DFT results

diamond cubic Si (Fd-3m), complex of interstitial nickel and a substitutional sulfur impurity, charge state 0, Cs symmetry / RPBE at r²SCAN's lattice / S–Ni bond length at the defect (64-site supercell, single k-point) 2.232 angstrom